DFT results

Within DFT (PBEsol), orthorhombic PtPdSi2 (space group Pmn2_1, no. 31) (+1.6% uniaxial strain along [100]) is found to have a largest Pd–ligand distance in the first coordination shell of 2.897 Å and a ⟨ε_⊥⟩ of -0.606 %. FePtPdNi (space group Pmmm) (+1% uniaxial strain along [001]) was studied in DFT (PBE), where its largest Pd–ligand distance in the first coordination shell equals 2.737 Å and its ⟨ε_⊥⟩ equals -0.347 %.